[ωB97M-V/SMD//B3LYP-D4 with no outer waters] aqueous conversion of [Sn(HO2)(OH)4(H2O)]⁻ (octahedral, singlet, ligand bound by 1 O, protonated at O) to [Sn(HO2)(OH)4]⁻ (trigonal bipyramidal, singlet, ligand bound by 1 O, protonated at O), balanced by liquid water; ligand, in any protonation state: peroxide (remark: not checked against measurements): Gibbs energy change under standard-state conditions at 25 °C = -1.5 kJ mol⁻¹
[r2SCAN (VASP)] SiC (space group P63mc, no. 186), substitutional B on the Si site at the (4,4) quadruple Shockley stacking fault on the (0001) plane, 4H polytype, Zhdanov numbers counted towards the Si face, charge -1, relative to its hexagonal site in the bulk on the polar fault's lower-energy side (remark: not checked against measurements; uncertain by about 0.01 eV from the potential step across the fault): E_site (hexagonal stacking, 0.9 Å from the fault midplane toward the anion face) = 0.130 eV, segregation energy in a cubic-stacked layer 1.6 Å from the fault centre towards the cation face = 0.164 eV, relative energy of the site in a cubic-stacked layer 3.5 Å from the fault centre towards the anion-terminated face = 0.173 eV, segregation energy in a cubic-stacked layer 4.1 Å from the fault centre towards the cation face = 0.106 eV, relative energy of the site in a cubic-stacked layer 13.5 Å from the fault centre towards the anion-terminated face = 0.290 eV